DFT results

| formula | space group | theory | zero-frequency electronic refractive index n(0) within DMFT |
|---|---|---|---|
| grattarolaite (Fe₃O₃(PO₄)) | - | PBEsol+DMFT at 600 K with no U on the anions, paramagnetic, at long wavelengths | 1.774 |
| BaCo(PO₄)F | P2₁2₁2₁, No. 19 | PBEsol+DMFT at 600 K with no U on the anions, paramagnetic, at long wavelengths | 1.77 |
| Mn2Sn3O8 | C2/m | PBEsol+DMFT at 600 K with no U on the anions, paramagnetic, at long wavelengths | 2.04 |
| GaCrTeO6 | P42nm | r2SCAN+DMFT at 600 K with no U on the anions, paramagnetic, at long wavelengths | 2.23 |
| Ho₂Mn₂O₇ pyrochlore | - | PBEsol+DMFT at 600 K with no U on the anions, paramagnetic, at long wavelengths | 2.599 |
| RbNa₇Co₂O₆ | C2/m, No. 12 | PBEsol+DMFT at 600 K with no U on the anions, paramagnetic, at long wavelengths | 1.901 |
| farringtonite-type cobalt orthophosphate | - | PBEsol+DMFT at 600 K with no U on the anions, paramagnetic, at long wavelengths | 1.70 |
| SrV₂O₅ | Pmmn, No. 59 | r2SCAN+DMFT at 600 K with no U on the anions, paramagnetic, at long wavelengths | 2.25 |
| SrCo2(AsO4)2 | P-3 | PBEsol+DMFT at 600 K with no U on the anions, paramagnetic, at long wavelengths | 1.761 |
| nickel selenate | Cmcm, No. 63 | r2SCAN+DMFT at 600 K with no U on the anions, paramagnetic, at long wavelengths | 1.91 |
| FeV2O6 | C2/c | PBEsol+DMFT at 600 K with no U on the anions, paramagnetic, at long wavelengths | 2.416 |
| InWO₄ | Cmmm, No. 65 | r2SCAN+DMFT at 600 K with no U on the anions, paramagnetic, at long wavelengths | 2.64 |